DFT results

At the r2SCAN+DMFT at 600 K with a fixed double counting, paramagnetic level, Mn$_3$CoGe$_4$ (space group R3, No. 146) (double counting: fixed, bands: r2scan, kelvin: 600) shows an E$_g$ (DMFT, paramagnetic) of 0.0 eV, a long-time μ$_{loc}$ (DMFT) of 1.43 μ_B and a largest equal-time local moment ⟨m_z²⟩^(1/2) from dynamical mean-field theory (DMFT) of 2.39 μ_B. At the r2SCAN+DMFT at 600 K with a fixed double counting, paramagnetic level, NbVB$_4$ (space group P6/mmm, No. 191) shows an E$_g$ (DMFT, paramagnetic) of 0.0 eV, a DMFT mass enhancement of 1.17, a Sommerfeld coefficient γ per formula unit from DMFT of 6.1 mJ/(mol K²), a largest equal-time local moment ⟨m_z²⟩^(1/2) from dynamical mean-field theory (DMFT) of 1.77 μ_B and a largest long-lived local moment along one axis in paramagnetic DMFT of 0.17 μ_B. At the PBEsol+DMFT at 600 K with a fixed double counting, paramagnetic level, ZrTaTe$_4$ (space group P$\bar{3}$m1, No. 164) shows an E$_g$ (DMFT, paramagnetic) of 0.0 eV, a DMFT mass enhancement of 1.10, a Sommerfeld coefficient γ per formula unit from DMFT of 10.0 mJ/(mol K²), a largest equal-time local moment ⟨m_z²⟩^(1/2) from dynamical mean-field theory (DMFT) of 1.73 μ_B and a largest long-lived local moment along one axis in paramagnetic DMFT of 0.20 μ_B. At the PBEsol+DMFT at 600 K with a fixed double counting, paramagnetic level, Ti$_2$Mn$_4$Al$_3$ (space group P$\bar{3}$m1, No. 164) shows an E$_g$ (DMFT, paramagnetic) of 0.0 eV, a DMFT mass enhancement of 2.97, a Sommerfeld coefficient γ per formula unit from DMFT of 128.4 mJ/(mol K²), a largest equal-time local moment ⟨m_z²⟩^(1/2) from dynamical mean-field theory (DMFT) of 2.58 μ_B and a largest long-lived local moment along one axis in paramagnetic DMFT of 1.80 μ_B.